Computed values

Li4IrO5 in I4/m, F substituting for O (next to 1 Ir and 5 Li), 6.67% F | r2SCAN (remark: doubtful: the average over energy may be far from the value at the Fermi level itself, and can even change the other way) | density of states within about 0.4 eV of the Fermi energy 0.478 states/eV per atom
L12 PdCu3 in Pm-3m, Au substituting for Cu, 8.33% Au | HSE06 | density of states within about 0.4 eV of the Fermi energy 0.237 states/eV per atom
hexagonal Sb2Te in No. 164, Be_Sb defect (site 1 of 3), 1 in 24 | HSE06+D3(BJ) | density of states within about 0.4 eV of the Fermi energy 0.141 states/eV per atom
ZrMo3S6Te2 in P3m1 | HSE06 | density of states within about 0.4 eV of the Fermi energy 0.152 states/eV per atom
Cr1 N6 V1 W4 in No. 156, In_Cr defect, 1 in 4 | AM05 | density of states within about 0.4 eV of the Fermi energy 0.440 states/eV per atom | spin polarization near the Fermi level 9.88 % | net μ_spin per cell 4.588 μB | max. atomic spin moment ms 1.429 μB
TaSn3S4Se4 in P2/m, Br substituting for Se (next to 3 Sn), 1 in 8 | r2SCAN+D3(BJ) | density of states within about 0.4 eV of the Fermi energy 0.268 states/eV per atom
Mg2LaPt2 in P4/mmm, neutral Pt-on-La antisite, 30-atom cell | HSE06 | density of states within about 0.4 eV of the Fermi energy 0.371 states/eV per atom
Ni1 Pd1 Pt1 Sc1 in No. 47, Fe_Pd defect, 1 in 8 | PBEsol | density of states within about 0.4 eV of the Fermi energy 0.772 states/eV per atom | spin polarization near the Fermi level -24.48 % | net μ_spin per cell 5.822 μB | max. atomic spin moment ms 2.840 μB
Al1 Mo6 Ti1 in No. 12, neutral C_i defect, 24-atom cell | AM05 | density of states within about 0.4 eV of the Fermi energy 0.656 states/eV per atom
Ni5 Sb2 in No. 2, Au_Ni defect (site 3 of 4), 1 in 20 | r2SCAN+rVV10 (remark: doubtful: the cells may differ in a second way, such as a distortion that only some of them made, so their differences needn't come from the stated change) | density of states within about 0.4 eV of the Fermi energy 0.713 states/eV per atom
Au2 Ba1 Mg5 in No. 71, In_Mg defect (2-fold site), 1 in 20 | optPBE-vdW | density of states within about 0.4 eV of the Fermi energy 0.553 states/eV per atom
Au3Cu13 in Amm2, neutral Au vacancy (next to 1 Au and 11 Cu), 32-atom cell | PBEsol | density of states within about 0.4 eV of the Fermi energy 0.311 states/eV per atom